[HSE06+SOC] CsAgCl2 [P4/nmm], holes: Seebeck coefficient S at T = 300 K and doping concentration 1e+18 cm⁻³ = 671 μV K⁻¹, Seebeck coefficient S at T = 300 K and doping concentration 1e+19 cm⁻³ = 472 μV K⁻¹, Seebeck coefficient S at T = 300 K and doping concentration 1e+20 cm⁻³ = 274 μV K⁻¹, Seebeck coefficient S at T = 300 K and doping concentration 1e+21 cm⁻³ = 85 μV K⁻¹
[r2SCAN+SOC] orthorhombic NaIO2F2 [Cmcm], electron transport: Seebeck coefficient S at T = 300 K and doping concentration 1e+18 cm⁻³ = -702 μV K⁻¹, Seebeck coefficient S at T = 300 K and doping concentration 1e+19 cm⁻³ = -504 μV K⁻¹, Seebeck coefficient S at T = 300 K and doping concentration 1e+20 cm⁻³ = -305 μV K⁻¹, Seebeck coefficient S at T = 300 K and doping concentration 1e+21 cm⁻³ = -114 μV K⁻¹
[HSE06+SOC] triclinic AuY3O6 [P-1], electron transport: Seebeck coefficient S at T = 300 K and doping concentration 1e+18 cm⁻³ = -647 μV K⁻¹, Seebeck coefficient S at T = 300 K and doping concentration 1e+19 cm⁻³ = -449 μV K⁻¹, Seebeck coefficient S at T = 300 K and doping concentration 1e+20 cm⁻³ = -253 μV K⁻¹, Seebeck coefficient S at T = 300 K and doping concentration 1e+21 cm⁻³ = -74 μV K⁻¹
[HSE06+SOC] orthorhombic SnHfO4 [Cmmm], electron transport: Seebeck coefficient S at T = 300 K and doping concentration 1e+18 cm⁻³ = -362 μV K⁻¹, Seebeck coefficient S at T = 300 K and doping concentration 1e+19 cm⁻³ = -176 μV K⁻¹, Seebeck coefficient S at T = 300 K and doping concentration 1e+20 cm⁻³ = -51 μV K⁻¹
[r2SCAN+SOC] tetragonal SnBeAg2Te4 [I-42m], electron transport (remark: The undoped crystal's own electrons and holes change the coefficient by 10 μV/K or more up to 10²⁰ per cm³ at 300 K, up to 10²⁰ at 600 K and up to 10²⁰ at 900 K, and the second set's often at heavier doping and lower temperature too. Those values hang on the overlap, and on giving electrons and holes the same relaxation time. r2SCAN can close a real gap): Seebeck coefficient S at T = 300 K and doping concentration 1e+18 cm⁻³ = -3 μV K⁻¹, Seebeck coefficient S at T = 300 K and doping concentration 1e+19 cm⁻³ = -7 μV K⁻¹, Seebeck coefficient S at T = 300 K and doping concentration 1e+20 cm⁻³ = -41 μV K⁻¹, Seebeck coefficient S at T = 300 K and doping concentration 1e+21 cm⁻³ = -30 μV K⁻¹
[HSE06+SOC] BiTaO4 [Pnc2], holes: Seebeck coefficient S at T = 300 K and doping concentration 1e+18 cm⁻³ = 658 μV K⁻¹, Seebeck coefficient S at T = 300 K and doping concentration 1e+19 cm⁻³ = 460 μV K⁻¹, Seebeck coefficient S at T = 300 K and doping concentration 1e+20 cm⁻³ = 274 μV K⁻¹, Seebeck coefficient S at T = 300 K and doping concentration 1e+21 cm⁻³ = 132 μV K⁻¹
[r2SCAN+SOC] PbSnS3 [Pnma], holes (remark: The undoped crystal's own electrons and holes change the coefficient by 10 μV/K or more up to 10¹⁸ per cm³ at 900 K, and the second set's often at heavier doping and lower temperature too. Those values hang on the gap, and on giving electrons and holes the same relaxation time. r2SCAN usually makes a gap too narrow. HSE06 gives these bands a gap of 1.56 eV): Seebeck coefficient S at T = 300 K and doping concentration 1e+18 cm⁻³ = 530 μV K⁻¹, Seebeck coefficient S at T = 300 K and doping concentration 1e+19 cm⁻³ = 333 μV K⁻¹, Seebeck coefficient S at T = 300 K and doping concentration 1e+20 cm⁻³ = 147 μV K⁻¹, Seebeck coefficient S at T = 300 K and doping concentration 1e+21 cm⁻³ = 23 μV K⁻¹
[HSE06+SOC] trigonal InKBr3 [P-3], p-type conduction: Seebeck coefficient S at T = 300 K and doping concentration 1e+18 cm⁻³ = 614 μV K⁻¹, Seebeck coefficient S at T = 300 K and doping concentration 1e+19 cm⁻³ = 416 μV K⁻¹, Seebeck coefficient S at T = 300 K and doping concentration 1e+20 cm⁻³ = 222 μV K⁻¹, Seebeck coefficient S at T = 300 K and doping concentration 1e+21 cm⁻³ = 59 μV K⁻¹